PET-OMat-S (machine-learned potential) run on hexagonal YPd2Al3 in P6/mmm, under biaxial strain of +3% in the (10-10) plane, other dimensions fixed finished: E_strained − E_unstrained = 24.94 meV atom⁻¹, average in-plane stress (tensile positive) = 6.990 GPa
PBEsol run on triclinic ZnTiO3 (zinc metatitanate) in P-1, (001) in-plane biaxial strain of +1% finished: E_strained − E_unstrained = 1.053 meV atom⁻¹, average in-plane stress (tensile positive) = 1.195 GPa
PBEsol run on rhombohedral Sn2Ge3SiN8 in R3m, uniaxial strain ε = +0.75% along [0001] finished: E_strained − E_unstrained = 0.755 meV atom⁻¹, uniaxial stress (tension positive) = 2.975 GPa
MEAM (force field) run on Ti3Pt in Pm-3n, +1% biaxial strain in the (111) plane finished: E_strained − E_unstrained = 1.587 meV atom⁻¹, average in-plane stress (tensile positive) = 1.529 GPa